DFT results

## NbSe2ICl [P-1], neutral Cl vacancy, 30-atom cell, from the pure elements
r2SCAN+D3(BJ) results
formation enthalpy: 2.98 eV

## CoCu3Al [I4mm]
SevenNet-0 (machine-learned potential) results
remark: doubtful: it relaxed to a cell whose proportions differ from the given one's by over 8%
mean atomic volume: 12.1 Å³ per atom

## Y5CS5 [C2/m]
SevenNet-0 (machine-learned potential) results
lowest q = 0 optical phonon frequency ν_opt (minus sign if imaginary): 59.98 cm⁻¹

## A15 Nb3Pt [Pm-3n], Pd substituting for Nb, 1 in 24
rMS-RPBEl results
density of states N(E) averaged over approximately E_F ± 0.4 eV: 0.965 states/eV per atom

## (110) Co2Ni3 surface [I4/mmm], t_film = 6.9 Å
DFT-HSE06 results
remark: doubtful: the cells may be in different spin or electronic states, so their differences needn't come from the stated change
magnetic moment: 1.28 μB per atom

## (100) YFe4Si2 surface [P42/mnm], t_film = 7.0 Å
MS-B86bl results
magnetic moment: 0.72 μB per atom

## AuIn8 [I4/mmm]
DFT-r2SCAN results
a-axis length: 9.913 Å
lattice parameter c: 4.536 Å
mass per unit volume: 8.312 g/cm^3
average nearest-neighbor distance: 3.178 Å
minimum interatomic distance: 3.141 Å

## FePd4Co2Pt2 [C2/m]
MACE-MPA-0 (machine-learned potential) results
v_t (polycrystal): 2.424 km s⁻¹
Debye temperature from elastic constants: 332.9 K

## (11-20) Ba2MgAu surface [R3m], t_film = 4.7 Å
r2SCAN+SOC results
remark: doubtful
density of states N(E) averaged over approximately E_F ± 0.2 eV: 0.853 states/eV per atom

## (110) NbVRu2 surface [P4/mmm], t_film = 6.2 Å
DFT-PBEsol results
computed bandgap: 0.00 eV

## NiCu5Al6 [Cmmm], Vac_Al[0] defect (next to 6 Al, 6 Cu and 2 Ni), supercell size: 36 atoms
DFT-PBEsol results
density of states N(E) averaged over approximately E_F ± 0.4 eV: 0.243 states/eV per atom

## MoCo3Ge4 [R3]
DFT-PBEsol results
density of states N(E) averaged over approximately E_F ± 0.4 eV: 0.863 states/eV per atom
near-E_F spin polarization: -4.29 %
largest on-site spin moment: 0.120 μ_B